Simulation summary

| formula | case | functional | remark | manganese-55 quadrupolar coupling constant [MHz] | nuclear quadrupole coupling asymmetry η |
|---|---|---|---|---|---|
| 4H-carborundum | manganese incorporated on the silicon sublattice (Mn_Si), 4H polytype, charge -1, spin 2, on the quasi-cubic site of Si, about Cs symmetry, nucleus: Mn with 4 C at 2.01 to 2.04 Å, part of the defect and with the most spin | HSE06 | not checked against measurements | 91.2 | 0.40 |